According to DFT-PBEsol, Sr2AgAuCo2Si4 in C222 has a speed of sound (longitudinal, polycrystalline) of 5.076 km s⁻¹, a v_t (polycrystal) of 2.873 km s⁻¹ and a Debye temperature from elastic constants of 365.9 K.

According to PET-MAD-S 1.6 (machine-learned potential), Zr₆CuIn in Pm3̄, No. 200 has a speed of sound (longitudinal, polycrystalline) of 4.774 km s⁻¹, a v_t (polycrystal) of 2.565 km s⁻¹ and a Debye temperature from elastic constants of 307.5 K.

According to DFT-r2SCAN, ordered TiPtSn₀.₇₅Si₀.₂₅ in P4̄3m, No. 215 has a speed of sound (longitudinal, polycrystalline) of 4.996 km s⁻¹, a v_t (polycrystal) of 2.594 km s⁻¹ and a Debye temperature from elastic constants of 323.7 K.

At the DFT-HSE06 level, Li3Rh6Si2Ge in Immm shows a speed of sound (longitudinal, polycrystalline) of 6.420 km s⁻¹, a v_t (polycrystal) of 3.662 km s⁻¹ and a Debye temperature from elastic constants of 530.2 K.

At the DFT-PBEsol level, CoMn₂Ni in P4/mmm, No. 123 (remark: not the ground state) shows a speed of sound (longitudinal, polycrystalline) of 8.121 km s⁻¹, a v_t (polycrystal) of 4.083 km s⁻¹ and a Debye temperature from elastic constants of 627.1 K.

According to DFT-PBEsol, Al₂In₂NP₂As in Pm, No. 6 has a speed of sound (longitudinal, polycrystalline) of 5.473 km s⁻¹, a v_t (polycrystal) of 2.914 km s⁻¹ and a Debye temperature from elastic constants of 354.8 K.

According to DFT-PBEsol, ordered Ga₀.₄Al₀.₆P₀.₈As₀.₂ in Imm2, No. 44 has a speed of sound (longitudinal, polycrystalline) of 6.590 km s⁻¹, a v_t (polycrystal) of 3.741 km s⁻¹ and a Debye temperature from elastic constants of 450.4 K.

At the SevenNet-l3i5 (machine-learned potential) level, BeZnB in F4̄3m, No. 216 shows a speed of sound (longitudinal, polycrystalline) of 6.773 km s⁻¹, a v_t (polycrystal) of 3.405 km s⁻¹ and a Debye temperature from elastic constants of 518.3 K.

At the PET-MAD-S 1.6 (machine-learned potential) level, MgScPtAu in F4̄3m, No. 216 shows a speed of sound (longitudinal, polycrystalline) of 3.587 km s⁻¹, a v_t (polycrystal) of 1.663 km s⁻¹ and a Debye temperature from elastic constants of 214.3 K.

According to DFT-r2SCAN, MgLa₃O in Pm3̄m, No. 221 has a speed of sound (longitudinal, polycrystalline) of 4.308 km s⁻¹, a v_t (polycrystal) of 2.493 km s⁻¹ and a Debye temperature from elastic constants of 275.1 K.

At the HISS level, Be4ZnCdSe6 in P1 shows a speed of sound (longitudinal, polycrystalline) of 5.187 km s⁻¹, a v_t (polycrystal) of 2.960 km s⁻¹ and a Debye temperature from elastic constants of 364.1 K.

According to PET-OMat-S (machine-learned potential), SrPt₄In in F4̄3m, No. 216 has a speed of sound (longitudinal, polycrystalline) of 3.576 km s⁻¹, a v_t (polycrystal) of 1.697 km s⁻¹ and a Debye temperature from elastic constants of 211.7 K.